transition-state theory on r2SCAN+rVV10 (no better than guessing on published processes) gives the initial uptake of HfI4 after the inhibitor bis(dimethylamino)dimethylsilane (100 Pa; a full layer wherever it stays) on W(110) (clean) vs. a-SiO2 (4.1 OH nm⁻²) (10 Pa precursor partial pressure) (remark: this method missed its lab check on sticking probabilities; first steps on ideal surfaces, not a film's selectivity; one patch of a glass that a learned potential made; the limits are for a further step that takes 1 s or no time; the reference surface relaxed to a lower form; the slab has a lower form; this approach missed its lab check on selectivity; uptake on SiO2 may be too high; uptake on W(110) is rough) a lower bound on log10 of the ratio of uptake rates, W(110) to SiO2, at 150 °C of -6.4, a lower bound on log10 of the ratio of uptake rates, W(110) to SiO2, at 250 °C of -5.0, a lower bound on log10 of the ratio of uptake rates, W(110) to SiO2, at 350 °C of -4.1, an upper limit of log10 of the uptake rate on W(110) over that on SiO2 at 150 °C of -3.5, an upper limit of log10 of the uptake rate on W(110) over that on SiO2 at 250 °C of -2.7 and an upper limit of log10 of the uptake rate on W(110) over that on SiO2 at 350 °C of -2.2.